DFT results

B3LYP-D4/C-PCM with no outer waters predicts that the aqueous [BiCl3(H2O)3] complex (S = 0 state in an octahedral environment) has a O-H bond length of the most positive H of 0.972 Å, a zero-point energy of 191.5 kJ/mol and a coordination number of Bi of 6.
DFT-PBEsol gives the band of the Si-Si stretch of SiH3 bonded to Si (mixed with the motion of the slab's own bonds; one mode per cell) at the reacting site after the step Si2H6(g) → SiH3* + SiH3* (at neighbouring atoms of two dimers in one row (bare Si and bare Ge)) on (001) face of silicon (2×1 structure, rest of the surface covered with H) (simulation cell of 2.4 nm²) (remark: the product may have lower forms) a mean length of the stretching bonds of 2.347 Å.
DFT-PBEsol gives wurtzite-structure AlN containing 4.17 at.% indium and 4.17 at.% lutetium relative to total cations (no applied stress, one SQS realization with cell contents Al44In2Lu2N48) (remark: the same calculation in r2SCAN+rVV10 missed its lab check) an electromechanical coupling kt² of 8.1 %.
rev-vdW-DF2 gives the loss of one H atom from adsorbed CH3CHCH2 to the Rh(111) surface, leaving CH3CHCH* and H* (remark: not checked against measurements) a reaction energy (each species adsorbed separately) of -0.14 eV.
harmonic transition-state theory on rev-vdW-DF2 gives the reaction Ru(chd)(CO)3* → Ru(cyclo[CH2CHCHCHCHCH])(CO)3* + H* on Ru(10-11) (chd: 1,3-cyclohexadiene) (remark: this method missed its lab check on barriers) a log10 of the forward rate constant in s⁻¹ (200 °C) of 11.1, a log10 of the forward rate constant in s⁻¹ (300 °C) of 11.4, a log10 of the forward rate constant in s⁻¹ (400 °C) of 11.7, a log10 of the backward rate constant in s⁻¹ (300 °C, per site at unit coverages) of 6.1 and a log10 of the reaction probability per collision from the gas (300 °C) of 0.0.
r2SCAN with HSE06 band edges gives C-site Ni in 4H-carborundum (site 2a, first coordination shell 4 × Si, average site–Si distance 1.89 Å) (remark: this method missed its lab check on levels) a zero phonon line (electron capture at charge +2) of 1.62 eV, a relaxation energy (electron capture at charge +2) of 0.68 eV, a mean phonon energy (electron capture at charge +2) of 46 meV, a classical barrier to nonradiative capture (electron capture at charge +2) of 0.32 eV and an emission width at 300 K (electron capture at charge +2) of 0.49 eV.
r2SCAN with half a core hole gives an O atom (of a hydroxyl; neighbours Zn at 2.03 Å (which has 4 O), Zn at 2.04 Å (4 O), Zn at 2.09 Å (4 O); H at 1.003 Å; 1.0 Å from the defect) at interstitial H (charge +1; as a hydroxyl; nearest metals Zn at 2.3 Å, Zn at 2.4 Å, Zn at 2.4 Å, Zn at 2.6 Å and Zn at 2.6 Å) in amorphous ternary oxide containing indium and zinc in a mole ratio of 1 to 3 (remark: such values missed their lab check; a learned potential made the glass) a shift of the onset of the O K-edge absorption (relative to the same atom without the defect) of 1.94 eV and a shift of the centroid of the O K-edge absorption (relative to the same atom without the defect) of 1.65 eV.
RPBE + transition-state theory with r2SCAN vibrations gives hexagonal WAl5 (P6_322) (0.2 atomic percent excess aluminum) (remark: the same calculation in r2SCAN missed its lab check on diffusion in compounds; a lower path may exist) a Arrhenius activation energy at 300 °C of the net-transport (not tracer) diffusivity of W (along c) of 4.72 eV, a log10 of the net-transport (not tracer) diffusivity of W in cm²/s at 100 °C (along c) of -65.8, a log10 of the net-transport (not tracer) diffusivity of W in cm²/s at 300 °C (along c) of -43.6 and a log10 of the net-transport (not tracer) diffusivity of W in cm²/s at 400 °C (along c) of -37.4.
HSE06 on r2SCAN+rVV10 geometries gives AlN, layered hexagonal, buckling suppressed by constraint, Sc dopant on 27.1% of cation sites (Al35Sc13N48 SQS supercell, one configuration, coherent with wurtzite (0001) at +1% biaxial strain) (remark: this method missed its lab check) a theoretical band gap (counting any defect levels) of 2.79 eV.
LDA on r2SCAN+rVV10 geometries gives Y on the Zr sublattice paired with a missing O atom at the 180° ferroelectric domain wall on (100) in polar orthorhombic (Pca2₁) ZrO2 (DW with no tetragonal-mode reversal or polar-layer shift, charge state +1, complex at (0, 0, 0) and (0.25, -0.25, 0.25) of the nonpolar parent, 3-coordinate O site, 51 Å² of DW per complex) (remark: not checked against measurements; the defect changes its form as the wall passes; a layer can be half reversed, so the wall's places are only nominal; the wall slides freely from some places; the fixed cell favours places midway through a step; the wall is held partway through a step, so it depends on the defects' spacing; uncorrected for its images' field, which can attract the wall) a binding energy to the wall (positive if they attract) of 0.458 eV.
ωB97M-V//ωB97X-D3(BJ) predicts that the dissociative (e,2e) reaction of gas-phase ZrCl3(NCO) leading to neutral ZrCl2(NCO) and the Cl⁺ ion (remark: not checked against measurements) has a thermochemical threshold energy at 0 K of 17.90 eV.
LAK on r2SCAN geometries gives an In atom (bonded to 4 O and 1 H; to 4 O without the defect; 1.85 Å from the defect) at an O vacancy holding one H (charge -1; as H on metal; the missing O was bonded to 2 Ga and 1 Zn; nearest metals Zn at 1.4 Å, Ga at 1.4 Å, Ga at 2.0 Å, Zn at 3.4 Å and Zn at 3.7 Å) in amorphous InGaZnO4 (cooled at 3 K/ps) (remark: such values missed their lab check, which had only other elements; a learned potential made the glass; it may ionize in a larger cell; metals trap two of the electrons, and in HSE06 such forms are almost never as stable as charge +1) a quadrupole coupling C_Q of ¹¹⁵In of 302 MHz.